Simulation summary

r2SCAN+rVV10 gives the reaction HI(g) → I(surface) + 1/2 H2(g) on initially unpassivated silicon (111), 2×2 adatom model with rest atoms, after adsorbing 3.9 iodine atoms per nm² (1.53 nm² surface cell) (remark: this method missed its lab check on metals; a rebuilt layer, which a real surface needn't reach) a mean reaction energy (from zero up to this coverage) of -1.99 eV.

r2SCAN+rVV10 predicts that the reaction H2S(g) → S(surface) + H2(g) on initially clean Ge(100)-p(2×2) with buckled dimers after adsorption of 12.5 S atoms per nm² (1.28 nm² surface cell) (remark: this method missed its lab check on metals; a rebuilt layer, which a real surface needn't reach) has a mean reaction energy (from zero up to this coverage) of -0.73 eV.